{"formula": "ScIrZn", "sg": "Cmcm", "xc": "r²SCAN", "width of the hyperbolic region [eV]": 0.00, "average interband contribution to Im(ε) in the 800–2500 nm range": 37}
{"formula": "CaTi2O5", "sg": "Cmcm", "xc": "r2SCAN shifted to the HSE06 gap", "direct absorption edge (α = 1 μm⁻¹) [eV]": 4.75, "calculated offset of the absorption onset above the band gap [eV]": 0.34, "direct absorption edge (α = 10 μm⁻¹) [eV]": 4.82, "α_dir(589 nm) [per μm]": 0.00, "ideal solar cell efficiency for a 0.5 μm thick absorber with direct absorption only [%]": 0.0}
{"formula": "SnRhMg₂", "sg": "P6₃/mmc, #194", "xc": "r²SCAN", "D(EF) [per eV per atom]": 0.33}
{"formula": "C17H16ClNO", "sg": "P21", "xc": "r2SCAN with spin–orbit coupling", "valence-band spin splitting [meV]": 0.00, "conduction-band spin splitting [meV]": 0.00}
{"formula": "Ga₃Ir₂Ni", "sg": "P4/mmm, #123", "xc": "r²SCAN", "spectral reflectance R(λ) at 450 nm [%]": 41, "spectral reflectance R(λ) at 550 nm [%]": 45, "spectral reflectance R(λ) at 633 nm [%]": 52, "spectral reflectance R(λ) at 650 nm [%]": 53}
{"formula": "SnPd₄Zr", "sg": "Cmmm, #65", "xc": "r²SCAN", "plasma energy [eV]": 4.87, "RMS Fermi velocity [×10⁵ m/s]": 6.06, "ρ·λ [×10⁻¹⁶ Ω m²]": 13.2, "ħω_p,min [eV]": 3.99, "maximum plasma frequency [eV]": 5.66, "ρλ product along the best axis [×10⁻¹⁶ Ω m²]": 9.70}
{"formula": "GdOsB2", "sg": "Pnma", "xc": "r²SCAN", "mean Bader basin volume V_Bader of Gd [Å³]": 14.7, "mean Bader basin volume V_Bader of Os [Å³]": 18.2, "mean Bader basin volume V_Bader of B [Å³]": 8.8}
{"formula": "AlPt₂Ti₂Sb", "sg": "I4̄2d, #122", "xc": "r2SCAN shifted to the HSE06 gap", "long-wavelength refractive index": 4.03, "high-frequency dielectric constant": 16.2, "n(589 nm)": 5.61, "long-wavelength refractive-index anisotropy": 0.011, "Δn at 589 nm": 0.130, "direct absorption edge (α = 1 μm⁻¹) [eV]": 1.70}
{"formula": "PaLaSr₂N₄", "sg": "P2/m, #10", "xc": "r²SCAN", "E_hull [meV per atom]": 23, "cohesion energy [eV/atom]": 5.61, "ρ [g/cm^3]": 7.03, "heat of formation with spin-orbit effects included [eV/atom]": -1.494}
{"formula": "Zr7Ni10", "sg": "Cmce", "xc": "r²SCAN", "modulus of rigidity (G) [GPa]": 42.5, "E [GPa]": 117, "Poisson's ratio": 0.38, "ρ [g/cm^3]": 7.93, "bulk modulus B [GPa]": 158, "elastic anisotropy (universal index)": 0.14}
{"formula": "KBe2(BO3)F2", "sg": "R32", "xc": "r²SCAN", "main component Vzz of the EFG tensor at O [×10²¹ V/m²]": 5.94, "oxygen electric field gradient (EFG) asymmetry parameter": 0.62, "O quadrupolar coupling magnitude [MHz]": 3.68, "maximum oxygen nuclear quadrupole resonance (NQR) frequency [MHz]": 1.03, "main component Vzz of the EFG tensor at F [×10²¹ V/m²]": 5.17, "fluorine electric field gradient (EFG) asymmetry parameter": 0.00}
{"formula": "Ba2(OH)2ICl", "sg": "P3m1", "xc": "r²SCAN", "energy separation between the two highest valence bands [eV]": 0.00}
{"formula": "Ga₁₁Ag₃", "sg": "Cm, #8", "xc": "r²SCAN", "plasma energy [eV]": 3.37, "RMS Fermi velocity [×10⁵ m/s]": 5.87, "ρ·λ [×10⁻¹⁶ Ω m²]": 27.5, "ħω_p,min [eV]": 2.89, "maximum plasma frequency [eV]": 3.97, "ρλ product along the best axis [×10⁻¹⁶ Ω m²]": 21.0}
{"formula": "MgZr2", "sg": "R-3m", "xc": "r²SCAN", "volume-normalized absorption cross section of a small nanosphere in water (400–700 nm) [μm²/μm³]": 13, "volume-normalized absorption cross section of a small nanosphere in water (700–1350 nm) [μm²/μm³]": 3.9}
{"formula": "Li2TlPuCl8", "sg": "Cmmm", "xc": "r2SCAN+rVV10", "ΔHf [eV/atom]": -1.80}
{"formula": "NbTa₂Ti₂B₆", "sg": "Cmmm, #65", "xc": "r²SCAN", "ε2 at 0.5 eV excluding the intraband (Drude) term": 54, "ε2 at 0.75 eV excluding the intraband (Drude) term": 45, "ε2 at 1 eV excluding the intraband (Drude) term": 36, "ε2 at 1.25 eV excluding the intraband (Drude) term": 30, "ε2 at 1.5 eV excluding the intraband (Drude) term": 27, "ε2 at 2 eV excluding the intraband (Drude) term": 19}
{"formula": "LaGe₂", "sg": "Cmmm, #65", "xc": "r²SCAN", "mean Bader basin volume V_Bader of La [Å³]": 23.6, "mean Bader basin volume V_Bader of Ge [Å³]": 24.5}
{"formula": "Zn₃PtLa₄", "sg": "P4/mmm, #123", "xc": "r²SCAN", "⟨q_Bader⟩(La) [e]": 1.24, "⟨q_Bader⟩(Pt) [e]": -1.71, "⟨q_Bader⟩(Zn) [e]": -1.09}
{"formula": "Ca₂RbCs₃F₉", "sg": "P3̄m1, #164", "xc": "r²SCAN", "D(EF) [per eV per atom]": 0.93}
{"formula": "AgNi₄Y₂Ge₃", "sg": "P4̄m2, #115", "xc": "r²SCAN", "calculated energy gap [eV]": 0.00}
{"formula": "OsTbB₂", "sg": "Pnma, #62", "xc": "r²SCAN", "volume-normalized absorption cross section of a small nanosphere in water (400–700 nm) [μm²/μm³]": 12, "volume-normalized absorption cross section of a small nanosphere in water (700–1350 nm) [μm²/μm³]": 4.6}
{"formula": "NiIr2Sn4", "sg": "R-3m", "xc": "r²SCAN", "Ni 3d orbital occupancy per atom": 8.9, "occupied Ni 3d band center relative to the Fermi level [eV]": -1.82, "Ir 5d orbital occupancy per atom": 8.2, "occupied Ir 5d band center relative to the Fermi level [eV]": -2.76, "Sn 5s orbital occupancy per atom": 1.4, "occupied Sn 5s band center relative to the Fermi level [eV]": -7.67}
{"formula": "CaFeAgP", "sg": "P4/nmm", "xc": "r²SCAN", "⟨q_Bader⟩(Ca) [e]": 1.41, "⟨q_Bader⟩(Fe) [e]": 0.41, "⟨q_Bader⟩(Ag) [e]": -0.46, "⟨q_Bader⟩(P) [e]": -1.36}
{"formula": "C₁₀H₁₀N₂NaO₄ReS₂", "sg": "P1̄, #2", "xc": "r2SCAN+rVV10", "electron effective mass in a direction tilted 2 degrees from the c axis [m0]": 3.7, "effective mass of electrons (5° from the normal to the a–c plane) [m0]": 30}